Calculated properties

(100)-oriented PbSnSe₂ surface (space group P4/nmm), 8.7 Å film by PBE -> surface energy 0.20 J/m²
(010)-oriented FeNiB₂ surface (space group Pmc2₁), 3.9 Å film by PBE (remark: doubtful) -> surface energy 2.63 J/m²